Calculations on TaNbC (space group P3m1) (biaxial ε$_∥$ = -0.75%, (0001) plane) with LDA yield a volume of 13.3 Å³ per atom.
With PBE, we obtain for Tl4Ga4Se6TeS (space group Amm2) a density of 6.439 g/cm³, a mean distance to the nearest neighbour of 2.654 Å, a lattice constant a of 6.543 Å, a lattice constant b of 11.66 Å, a lattice constant c of 11.69 Å and a mean distance from the Tl site to its 10 nearest neighbours of 3.462 Å.
Calculations on Al$_2$CS (space group R3m) (+0.5% uniaxial strain parallel to [1$\bar{1}$00]) with PET-OMAD-S (machine-learned potential) yield a lowest optical phonon at the zone centre (negative if imaginary) of 146.9 cm⁻¹.
With r2SCAN+D3(BJ), we obtain for ordered Ga$_{0.5}$Al$_{0.5}$As (space group P$\bar{4}$m2) (biaxial ε$_∥$ = -3%, (001) plane) an energy relative to the unstrained cell of 16.88 meV/atom and a mean in-plane stress, positive in tension of -4.120 GPa.
Calculations on MgBa2TeO6 (space group Fm-3m) with PBEsol yield a theoretical band gap of 2.14 eV.
With PBEsol, we obtain for Ta2ScLaO8 (space group No. 8) (-2% strain applied along the [100] axis) a volume of 13.1 Å³ per atom.
Calculations on Ta$_2$NbMoCo$_8$ (space group P3m1) (+0.8% uniaxial strain parallel to [0001]) with PBE yield a theoretical band gap of 0.00 eV.
With r2SCAN, we obtain for Zr$_2$Si$_3$C$_3$Sn$_2$ (space group P3m1) a volume of 16.5 Å³ per atom.